Ti4Rh7Si6 in Im-3m, temperature: 300 by PET-MAD, anharmonic (SCPH), static frequency at 300 K, on a structure that the potential relaxed and DFT didn't → static SCPH frequency of the lowest zone-center optical mode at 300 K using an MLIP 54 cm^-1
HfZr2C2 (hafnium zirconium carbide) in C2/m, temperature: 300 by PET-OMAD, anharmonic (SCPH), static frequency at 300 K, on a structure that the potential relaxed and DFT didn't → static SCPH frequency of the lowest zone-center optical mode at 300 K using an MLIP 127 cm^-1
indium digermanate (In2Ge2O7) in C2/m, temperature: 300 by PET-OMat, anharmonic (SCPH), static frequency at 300 K, on a structure that the potential relaxed and DFT didn't → static SCPH frequency of the lowest zone-center optical mode at 300 K using an MLIP 58 cm^-1
SrCu2O2 (strontium copper oxide) in I41/amd, temperature: 300 by PET-MAD, anharmonic (SCPH), static frequency at 300 K, on a structure that the potential relaxed and DFT didn't → static SCPH frequency of the lowest zone-center optical mode at 300 K using an MLIP 58 cm^-1
Sc2BiSe (scandium bismuth selenide) in P63/mmc, temperature: 300 by PET-OMAD, anharmonic (SCPH), static frequency at 300 K, on a structure that the potential relaxed and DFT didn't → static SCPH frequency of the lowest zone-center optical mode at 300 K using an MLIP 58 cm^-1
Ti-Ta-Al compound Ti4TaAl3 in P4/mmm, temperature: 300 by PET-OMat, anharmonic (SCPH), static frequency at 300 K, on a structure that the potential relaxed and DFT didn't → static SCPH frequency of the lowest zone-center optical mode at 300 K using an MLIP 138 cm^-1
Er-Tl compound Er3Tl4 in R-3, temperature: 300 by PET-OMat, anharmonic (SCPH), static frequency at 300 K, on a structure that the potential relaxed and DFT didn't → static SCPH frequency of the lowest zone-center optical mode at 300 K using an MLIP 27 cm^-1
Sc-Ir-Ag compound Sc3IrAg2 in P-3m1, temperature: 300 by PET-MAD, anharmonic (SCPH), static frequency at 300 K, on a structure that the potential relaxed and DFT didn't → static SCPH frequency of the lowest zone-center optical mode at 300 K using an MLIP 73 cm^-1
Ag3PSe4 in Pmn21, temperature: 300 by PET-OMAD, anharmonic (SCPH), static frequency at 300 K, on a structure that the potential relaxed and DFT didn't → static SCPH frequency of the lowest zone-center optical mode at 300 K using an MLIP 19 cm^-1
Ti3Sn2O10 (titanium tin oxide) in Cmm2, temperature: 300 by PET-MAD, anharmonic (SCPH), static frequency at 300 K, on a structure that the potential relaxed and DFT didn't → static SCPH frequency of the lowest zone-center optical mode at 300 K using an MLIP 56 cm^-1